First-principles data

When the band of the symmetric C-H stretch of CH3 bonded to Si (one mode per cell) at the reacting site after the step SiH3CH3(g) → SiH2CH3* + H* (at an adatom and the nearest rest atom (bare Si and bare Si)) on clean Si(111)-2×2 with adatoms (1.5 nm² supercell) is calculated with rev-vdW-DF2 (remark: not checked against measurements; the product may have lower forms), the I_IR per cell (E ⊥ surface) is 1.9 km/mol.
When the band of the twist of CH2 bonded to C and Si (mixed with the rock of CH3 bonded to C; the higher in wavenumber of 2 such; one mode per cell) at the reacting site after the step O-H* + Si(nPr)Cl3 → O-Si(nPr)Cl2* + HCl on amorphous SiO2 with 4.1 OH per nm² (1.5 nm² cell) is calculated with rev-vdW-DF2 (remark: not checked against measurements; one small patch, and a learned potential made the glass; the product may have lower forms), the I_IR per cell (E ⊥ surface) is 0.0 km/mol.